DFT results

When CO2 (Pa-3) is calculated with rVV10, the calculated band gap is 6.49 eV.